Calculated properties

crystal, system, method, remark, "O 1s binding energy (referenced to the vacuum level of the adsorbate-free surface, calibrated to one measured line) [eV]", O 1s core-level shift with respect to the substrate line [eV]
"hydroxylated α-cristobalite SiO2(101) (single silanols, 4.9 OH/nm²)", "surface O atom (bonded to Si, and to V of the adsorbate; 0.3 Å below the adsorbate-free surface's top heavy atom) beside the adsorbed product of the step O-V(NMe2)3* + H2O → O-V(NMe2)2(OH)* + HNMe2 (earlier: V(NMe2)4 binds at O-H and loses NMe2 as HNMe2), surface concentration Γ = 0.61 nm⁻²", PBEsol ΔSCF on r2SCAN+rVV10 geometries, "its lab check passed, but had no case like this; the product may have lower forms", 536.71, -1.23